Computed values

At the rVV10 level, CaAgSeCl (R-3m) (+1.5% biaxial strain in the (0001) plane) (remark: without LO-TO splitting) shows a highest Γ-point phonon frequency of 235 cm^-1.
At the PBEsol level, FrLuSe2 (R-3m) (remark: without LO-TO splitting) shows a highest Γ-point phonon frequency of 167 cm^-1.
At the PET-OMAD-S (machine-learned potential) level, BiCuO2 (P63/mmc) (remark: without LO-TO splitting) shows a highest Γ-point phonon frequency of 678 cm^-1.
According to HSE06, MgPd2In (Fm-3m) (remark: without LO-TO splitting) has a highest Γ-point phonon frequency of 242 cm^-1.
According to PET-OMat-S (machine-learned potential), ZrAsP (P4/nmm) (remark: without LO-TO splitting) has a highest Γ-point phonon frequency of 313 cm^-1.
At the MACE-MPA-0 (machine-learned potential) level, La2O (P63mc) (remark: without LO-TO splitting) shows a highest Γ-point phonon frequency of 247 cm^-1.
According to vdW-DF2, AuF2 (gold difluoride) (Cmce) (under uniaxial strain of -2% in the [001] direction) (remark: doubtful: the differences between the cells may be largely numerical noise or rounding; without LO-TO splitting) has a highest Γ-point phonon frequency of 426 cm^-1.
At the HSE06 level, SrIrNiB2 (I-4m2) (remark: without LO-TO splitting) shows a highest Γ-point phonon frequency of 587 cm^-1.